clean 2×1-reconstructed Si(001) surface, gain peak (mostly the umbrella of CH3 bonded to Si) in the infrared difference spectrum (after less before, reacting groups only, field normal to the surface, 20 cm-1 line width) of the step SiH3CH3(g) → SiH2CH3* + H* (at neighbouring atoms of two dimers in one row (bare Si and bare Ge)), simulation cell of 2.4 nm² by r2SCAN+rVV10 (remark: not checked against measurements; the product may have lower forms) -> gain in integrated IR intensity per cell, taken as that of one line of matching height 2.1 km/mol
β-phase Si3N4 (0001) surface with areal densities of 6.0 NH2/nm² and 6.0 NH/nm², gain peak (mostly the N-H stretch of weakly hydrogen-bonded NH bonded to two Si) in the infrared difference spectrum (after less before, reacting groups only, field normal to the surface, 20 cm-1 line width) of the step N-H* + N-HfCl3* → (N)2HfCl2* + HCl (earlier: HfCl4 binds at N-H and loses Cl as HCl), simulation cell of 1.5 nm² by r2SCAN+rVV10 (remark: not checked against measurements; the product may have lower forms) -> gain in integrated IR intensity per cell, taken as that of one line of matching height 18 km/mol